compound & symmetry & case & theory & remark & result \\
\hline
transformation of H$_{2}$O plus GeH$_{2}$F(SiH$_{3}$) into GeH$_{2}$F(OH) plus SiH$_{4}$ under aqueous conditions & - & undissociated molecules at 1 mol/L in pure water, no explicit solvent & r2SCAN-D4/SMD//B3LYP-D4 & checked against only a few measurements & ΔG$_{rxn}$ at 25 °C -33.3 kJ/mol \\
inward diffusion of Si at the N-terminated ε-TaN(10-11) surface & - & 1.2 Si atoms/nm², from its most stable site on the surface to that 2.15 to 4.3 Å deep & BEEF-vdW + harmonic transition-state theory on rescaled rev-vdW-DF2 geometries and vibrations & not checked against measurements; the saddle leads to a state with a displaced host atom & decimal logarithm of the rate constant k in reciprocal seconds at 200 °C -75.7; decimal logarithm of the rate constant k in reciprocal seconds at 300 °C -60.3; decimal logarithm of the rate constant k in reciprocal seconds at 400 °C -49.6 \\
vitreous LaAlO$_{3}$ & - & reaction Al-O + H2S → Al-SH + H-O of one molecule with one Al-O bond, at one 1.73 Å bond picked for a low transition state, with the attacked Al bonded to 4 O, and the leaving O to 2 Al and 1 La at angles of 114° and 138° to the bond & r2SCAN+rVV10 & a learned potential made the glass; other bonds change too; the attacked bond doesn't fully break; includes a lasting rearrangement of the glass & ΔZPE‡ relative to the separated gas molecule and glass host 0.08 eV; ZPE-corrected minus uncorrected reaction energy (both measured from the free gas and the empty glass) 0.14 eV \\
amorphous In-Ga oxide (In:Ga = 2:1) & - & In atom (bonded to 6 O; 3.77 Å from the defect) at an O vacancy (charge 0; the missing O was bonded to 2 In and 1 Ga; nearest metals Ga at 1.6 Å, In at 2.0 Å, In at 2.6 Å, In at 3.1 Å and In at 3.4 Å) & LAK on r2SCAN geometries & such values missed their lab check, which had only other elements; a learned potential made the glass & ¹¹⁵In NQCC (C_Q) 212 MHz \\
layered hexagonal (held flat) GaN with Cr on 25% of the cation sites & - & stress-free, one quasi-random Ga36Cr12N48 cell & LDA & not checked against measurements; a structure has almost no gap, so the k-mesh may be too coarse; an electronic state is unsure & energy referenced to the wurtzite polymorph 301.3 meV per formula unit \\
Pb adatom on W(100) & - & - & transition-state theory on r2SCAN+rVV10 & this method missed its lab check on barriers; the program warned about an electronic state; the slab's magnetism may be an artefact & hop frequency per pathway in the easiest direction at 25 °C 0.0069 s⁻¹; hop frequency per pathway in the easiest direction at 100 °C 6.1 s⁻¹; hop frequency per pathway in the easiest direction at 250 °C 14000 s⁻¹; hop frequency per pathway in the easiest direction at 400 °C 1e+06 s⁻¹ \\
VAl$_{3}$ & I4/mmm, #139 & D022 structure, in shear on (001) along [010], other stresses relaxed & RPBE & - & Cauchy shear stress at 1.4% shear strain 1.35 GPa; Cauchy shear stress at 3.5% shear strain 3.36 GPa; Cauchy shear stress at 7% shear strain 6.55 GPa; Cauchy shear stress at 10.5% shear strain 9.43 GPa; Cauchy shear stress at 14% shear strain 11.9 GPa; Cauchy shear stress at 17.5% shear strain 13.9 GPa \\
reaction Pt(MeCp)(CH3)3* + O* → Pt(cyclo[C(CH2)CHCHCHCH])(CH3)3* + OH* on Pt(111) & - & - & RPBE//rev-vdW-DF2 & this method puts whole depositions too far uphill; an adsorbate's ring lies on the surface, and has nearly left its metal & surface reaction energy ΔE, each adsorbate in its own cell -0.34 eV \\
W/o-Hf$_{0.5}$Zr$_{0.5}$O$_{2}$/W stack in short circuit ((001)-oriented Pca2_1 film, (110)-oriented metal) & - & 8 cation planes thick, ordered alloy, bcc W strained to fit the film, single domain, polarization counted from cubic fluorite, with Si in place of all the outermost cations at its top interface & PBEsol on r2SCAN+rVV10 geometries & not checked against measurements; an interface reacted; such voltages were far off in lab checks, mostly with the wrong sign & built-in voltage V$_{bi}$ (top minus bottom electron barrier, D = 0) -0.12 V \\
InGaZnO$_{4}$ (amorphous, surface OH: 6.9 nm⁻²) & - & band of the symmetric W-F stretch of F bonded to W (one mode per cell) at the reacting site after the step O-WF5* + H2O → O-WF4(OH)* + HF (earlier: WF6 binds at O-H and loses F as HF), 1.2 nm² cell & rev-vdW-DF2 & one small patch, and a learned potential made the glass; the product may have lower forms & average length of the bonds undergoing the stretching vibration 1.911 Å \\
HfSiO$_{4}$ & I4$_{1}$/amd, #141 & Hf vacancy paired with a Ti-for-Hf substitution, charge -1, spin 1/2, about C1 symmetry, nucleus: O with 1 Si at 1.58 Å and 1 Hf at 2.00 Å, 2.9 Å from the atom with the most spin & HSE06 & this charge is never the stable one & isotropic ¹⁷O HFCC -3.85 MHz; ¹⁷O dipolar hyperfine coupling T (A∥ = a$_{iso}$ + 2T) -4.26 MHz; eQV_zz/h at the ¹⁷O nucleus -3.94 MHz; quadrupolar asymmetry parameter η$_{Q}$ 0.55; N↑ − N↓ in the atom's Voronoi cell 0.022 electrons; spin-up minus spin-down s occupation in the atom's PAW sphere 0.001 electrons \\
gas-phase protolysis Pt(CH3)3Cp + CH3SH → Pt(CH3S)(CH3)2Cp + CH4 & - & - & PBE0-D3(BJ)//ωB97X-D3(BJ) & the same calculation in ωB97M-V missed its lab check on transition metals' reaction enthalpies & heat of reaction ΔH at 298 K -72.5 kJ/mol \\